Calculations on a Mo_{Ta} center in TaNbN2 (Cmc21) (1 in 8) with r2SCAN yield a lattice constant a of 5.749 Å, a lattice constant b of 5.885 Å, a lattice constant c of 5.091 Å, a mean distance from the doped site to its 6 nearest neighbours of 2.223 Å and a change in volume per atom of -0.465 %.
With PBE, we obtain for Sb substituting for Zr in BaZrO3 (I4/mcm) (1 in 6) a lattice constant a of 5.978 Å, a lattice constant c of 8.496 Å, a mean distance from the doped site to its 6 nearest neighbours of 2.160 Å and a change in volume per atom of 0.623 %.
With PBE, we obtain for a neutral Vac_{Fe} center in alpha-BFO (30-atom cell, from the pure elements) a defect formation energy of 2.9 eV.
Calculations on InYAl2N4 (P3m1) with PBE yield a lattice constant a of 3.396 Å, a lattice constant c of 11.08 Å, a density of 4.709 g/cm³, a mean distance to the nearest neighbour of 1.982 Å and a shortest distance between two atoms of 1.875 Å.
With PBE, we obtain for the Pb6SSe5(010) surface (C2/m) (6.6 Å film) a mean distance to the nearest neighbour of 2.991 Å, a distance between the film's outermost nuclei of 4.233 Å and a shortest distance between two atoms of 2.922 Å.
With LDA, we obtain for a Bi_{Te} center (6-fold site) in a sheet of antimony tritelluride (under -0.5% of biaxial strain in its plane, 8.33% Bi) a height between the outermost atoms of 7.383 Å, a mean distance from the doped site to its 6 nearest neighbours of 3.097 Å and a change in area per atom of 0.000 %.
With PBEsol, we obtain for TeSe (P4/mmm) a volume of 26 Å³/atom.
With r2SCAN, we obtain for the NiTeSe(11-20) surface (P3m1) (3.7 Å film) an ionization energy of 4.8 eV.
With r2SCAN+D4, we obtain for the K2Au3(100) surface (Immm) (9.7 Å film) (remark: doubtful) a density of states within about 0.2 eV of the Fermi level of 0.164 states/eV per atom.
With r2SCAN, we obtain for ScNbSi2 (Pmc21) an energy of formation of -0.8 eV/atom.
Calculations on a freestanding sheet of TiSnS2Se2 with LDA yield a work function of 6.1 eV.
With PET-OMAD-S (machine-learned potential), we obtain for an Au_{Pt} center in L11 PtPd (1 in 16) a substitution energy of 0.2 eV.